{"compound": "clean monoclinic ZrO2(-111)", "system": "ordered monolayer of the thiol C11H24OS (R-SH → RS* + H*, R = 11-hydroxyundecyl, H* on a surface anion), 2-molecule cell, 4.51 molecules/nm²", "method": "rev-vdW-DF2", "remark": "this kind of calculation missed its lab check; such changes were mostly too negative; protons moved, so the layer isn't quite the equation's product", "coating-induced vacuum level shift without band bending [eV]": 0.05}
{"compound": "clean m-HfO2(001)", "system": "surface Hf atom (bonded to 5 O, and to Cl of the adsorbate; 0.6 Å below the adsorbate-free surface's top heavy atom) beside intact adsorbed ZrCl4, θ = 0.95 nm⁻²", "method": "r2SCAN+rVV10", "remark": "the surface is metastable, as it has a lower form; partly dissociated, with a bond stretched by over 18%; a bond of the surface opens", "shortest Hf–O bond length [Å]": 1.95, "maximum bond distance r_max(Hf–O) [Å]": 2.51, "Hf–Cl(ads) bond length [Å]": 2.55}
{"compound": "a-InGaZnO (In:Ga:Zn = 1:1:2)", "system": "O atom (bonded to 1 Ga and 2 Zn; 3.03 Å from the defect) at an O vacancy holding one H (charge +1; as H on metal; the missing O was bonded to 1 In, 1 Ga and 2 Zn; nearest metals Ga at 1.8 Å, Zn at 2.2 Å, In at 2.5 Å, Zn at 2.9 Å and Ga at 3.2 Å)", "method": "r²SCAN", "remark": "not checked against measurements; a learned potential made the glass; without the cell's charged background, about 0.2 eV higher per unit of positive charge; with the core hole its sign may differ", "initial-state ΔBE(O 1s) vs. the O mean in the defect-free film [eV]": -0.17, "initial-state oxygen 1s core-electron binding energy minus that of the same atom without the defect [eV]": 0.11}
{"compound": "a-InGaZnO (In:Ga:Zn = 3:1:1)", "system": "O atom (neighbours Ga at 1.85 Å (which has 5 O), Ga at 1.95 Å (6 O), In at 2.16 Å (5 O)), defect-free, melt-quenched sample 8, broadened by 1 eV, energy scale aligned to the experimental peak of ZnO", "method": "LAK with a full core hole on r2SCAN geometries", "remark": "such values missed their lab check; a learned potential made the glass", "oxygen K-edge XAS onset (0.25 Mb cross-section threshold) [eV]": 532.01, "E_centroid (O K-edge XAS, 528–548 eV) [eV]": 538.64, "location of the 1st of 4 maxima in the O K-edge absorption cross-section [eV]": 534.2, "O K-edge NEXAFS peak energy (2nd peak out of 4) [eV]": 536.5, "E_peak (O K-edge absorption, peak 3 of 4) [eV]": 539.7, "position of the 4th of 4 absorption peaks at the O K edge [eV]": 541.7}